Calculations on 4H-SiC (P63mc) with Bi on 1.56% of the C sites (7.6×10²⁰ cm⁻³) (periodic array of neutral dopants, site beside 4 Si (hexagonal), at the undoped r2SCAN lattice, site symmetry 3m, no spin-orbit coupling) with TASK on r²SCAN geometries (remark: not checked against measurements; another form is close in energy, and other methods may prefer it) yield a Fermi level above the conduction band edge (undoped host with as many electrons in jellium) of 0.337 eV. With LAK on r²SCAN geometries, we obtain for AlN (P63mc) with O on 6.25% of the N sites (3.0×10²¹ cm⁻³) (periodic array of neutral dopants, at the undoped r2SCAN lattice, no spin-orbit coupling) (remark: not checked against measurements) a Fermi level above the conduction band edge (undoped host with as many electrons in rigid bands) of 0.998 eV and a density of states at the Fermi level (undoped host with as many electrons in rigid bands) of 1.4e+22 per eV per cm³.